Computed values

- hcp Pd (space group P63/mmc), +2% biaxial strain in the (10-10) plane, other dimensions held: PBEsol (remark: doubtful) average band velocity magnitude at E_F 2.458 10⁵ m/s